compound, case, method, remark, result
(111)-oriented bixbyite In2O3 with a clean surface, "ligand transfer O* + NbCl5 → O-NbCl4* + Cl*, which hands Cl to a top In atom (originally bonded to 5 O), surface unit cell of 1.78 nm²", r2SCAN+rVV10, -, transition-state Bader charge of the reacting In atom 1.92 e; transition-state Bader charge of the reacting O atom -1.25 e; transition-state Bader charge of the reacting Nb atom 2.52 e; transition-state Bader charge of the reacting Cl atom -0.60 e
bare Mo(110), "reaction InCp → In* + C5H5* (InCp = (cyclopentadienyl)indium), 1.12 nm² cell", r2SCAN+rVV10, -, transition-state Bader charge of the reacting In atom 0.14 e
amorphous InGaZnO4 with 6.9 OH per 100 Å² of surface, "reaction C3H9OSi* + H* → C3H10OSi at a full inhibitor layer of (dimethylamino)trimethylsilane (bound by SiMe3(NMe2) + H* → SiC3H9* + C2H7N; 3.4 per nm²), 1.16 nm² surface unit cell", r2SCAN+rVV10, one patch of a glass that a learned potential made; the saddle may be that of another motion; the slab has a lower form, transition-state Bader charge of the reacting In atom 1.95 e; transition-state Bader charge of the reacting Ga atom 1.91 e; transition-state Bader charge of the reacting H atom 0.60 e
clean InP(110), "reaction HfCl4 → HfCl3* + Cl* (dissociative adsorption), surface cell area 1.47 nm²", r2SCAN+rVV10, -, transition-state Bader charge of the reacting In atom 1.11 e; transition-state Bader charge of the reacting P atom -1.16 e; transition-state Bader charge of the reacting Hf atom 2.28 e; transition-state Bader charge of the reacting Cl atom -0.65 e